amorphous SiO2 with 4.1 F per nm², etch step (*O)SiF3 + HF(g) + HF(g) → *OH + HF(g) + SiF4(g) (HF breaking the last Si-O back bond, with a second HF as the proton's relay; once the site has reacted with 1 HF), at the Si that starts bonded to F at 1.56, F at 1.57, F at 1.57 and O at 1.61 Å, whose 1.61 Å bond breaks, 1.45 nm² cell by HSE06-D3(BJ)//r2SCAN+rVV10 with a CCSD(T) cluster correction (remark: not checked against measurements; one patch of a glass that a learned potential made; one site of one small amorphous model; the surface is metastable, as it has a lower form) => total adsorption energy of the two co-adsorbed reactants (negative for exothermic adsorption) -0.58 eV, overall reaction energy (isolated reactants to isolated products) -0.20 eV, E(adsorbed products) − E(separated reactants) -0.81 eV, combined desorption energy of the two volatile products 0.62 eV
Si(100)-(2×1), with one H on each dimer atom, etch step (*Si)2(*SiH)SiH + H2O(g) + H2O(g) → (*Si)2SiH(OH) + *SiH2 + H2O(g) (H2O breaking the Si-Si dimer bond, with a second H2O as the proton's relay), 1.18 nm² cell by ωB97M-V//r2SCAN+rVV10 (remark: not checked against measurements) => total adsorption energy of both molecules before reaction, negative if bound -0.56 eV, overall reaction energy, separated reactants to separated products -0.85 eV, minimum ΔE_rxn over the sites sampled (separated reactants → separated products) -0.87 eV, reaction energy to the adsorbed products, referenced to the separated reactants, excluding desorption -1.17 eV, desorption energy (E_des) of the gas-phase product 0.32 eV